Simulation summary

According to rev-vdW-DF2, the dissociation of adsorbed Mo(CH2CHCH2) into adsorbed Mo(CH2CHCH) and H on Mo(110) (remark: this method missed its lab check) has an Ea from the adsorbed reactant of 0.83 eV.
At the r2SCAN+rVV10 level, In adatom on a free-standing 1H-MoSe2 monolayer containing a single top-layer Se vacancy (remark: this method missed its lab check) shows an adsorption energy at the most stable site, relative to the isolated atom (positive = bound) of 2.59 eV, a relative energy of the permeation transition state (reference: isolated atom) of 2.80 eV, an energy change on moving one In atom from the bulk to its most stable site of 0.05 eV, a formation energy of the pass-through transition state, referenced to bulk In of 5.45 eV, an energy of the lowest-energy site referenced to the adatom on the pristine sheet of -1.38 eV and an energy at the top of the pass-through path measured from the adatom state on the pristine monolayer of 4.01 eV.
According to hybrid DFT (HSE06), wurtzite GaN with compensating vacancies on 2.08% of the cation sites and compensating vacancies on 2.08% of the N sites (stress-free, Ga47N47 cell) has a static dielectric constant perpendicular to c at fixed strain of 9.29 and a κ33 (static, fixed strain) of 10.63.
According to PBE0-D3(BJ), the gas-phase reaction YCp2(NHtBu) → YCp2 + NHtBu (remark: not checked against measurements) has a bond dissociation energy at 298 K (as an enthalpy) of 370.9 kJ/mol and a reaction entropy at 298 K and 1 bar of 197 J/(mol K).
According to HISS, oxygen interstitial defect in a-In-Ga-O, In/Ga = 1/2 (site whose relaxed q = 0 state is a peroxy group, bonds in Å: first O to Ga 1.95 and In 2.18, second O to In 2.14 and 2.15) (remark: a learned potential made the glass; not checked against measurements, and a related check on crystals missed; a single hole may be bound too weakly; one site in one model; includes a lasting rearrangement of the glass) has a correlation energy U of -1.37 eV.
At the DFT (r2SCAN) level, Ti on Ag's site at the intrinsic stacking fault on (111) in Ag (space group Fm-3m) shows a magnetic moment of Ti at the site nearest the fault plane of 1.33 μB and a m_Ti away from the fault (bulk-like site) of 1.37 μB.
At the hybrid DFT (HSE06) level, interstitial Ta in β-Si3N4 (space group P63/m) (charge +2, spin 3/2, about S6 symmetry) shows a summed spin population Σρ(N) of 0.52 electrons, a summed spin population Σρ(Si) of 0.24 electrons and a summed spin population Σρ(Ta) of 2.25 electrons.
At the r2SCAN+rVV10 with PBEsol's Born charges and ε∞ level, MgO in the rock-salt structure with Be occupying 2 of the 16 Mg sites in the cell (one quasi-random cell, (111) film at -2% biaxial strain, space group P1, pseudocubic axes a ≤ b ≤ c, single domain at 0 K and fixed strain) (remark: this method missed its lab check; r2SCAN+rVV10 misses the rise in permittivity seen in real (Be,Mg)O films) shows a directionally averaged static relative permittivity εr of 9.49, an out-of-plane static κ of 9.21, a static relative permittivity along the a axis of 9.17, a b-axis static dielectric constant of 9.32 and a static permittivity εc of 9.97.